Calculated properties

Calculations on BiCoO6Y (space group Pbcn, no. 60) with r²SCAN+U+rVV10 yield a mass per unit volume of 6.80 g/cm3 and an energy relative to competing phases of 62 meV per atom.
With r2SCAN meta-GGA, we obtain for Ga2O2Ti (space group P2_1, no. 4) a mass per unit volume of 4.88 g/cm3, an energy relative to competing phases of 202 meV per atom, a cohesive energy per atom of 5.00 eV per atom and a N(EF) of 0.12 per eV per atom.
With r²SCAN+U, we obtain for O5VZn3 (space group P2_1, no. 4) a mass per unit volume of 4.59 g/cm3 and an energy relative to competing phases of 69 meV per atom.
With r²SCAN+U, we obtain for Al2Cu3O12Os2Sr (space group Pn-3, no. 201) a mass per unit volume of 7.58 g/cm3.